According to DFT (r2SCAN), TiNiGa (P-62m) has a 3d-projected electron count per Ti site in the occupied bands of 2.9, a band center ε_3d − E_F of occupied Ti states of -2.17 eV, a 3d-projected electron count per Ni site in the occupied bands of 8.8, a band center ε_3d − E_F of occupied Ni states of -2.54 eV, a 4s-projected electron count per Ga site in the occupied bands of 1.2 and a band center ε_4s − E_F of occupied Ga states of -7.29 eV.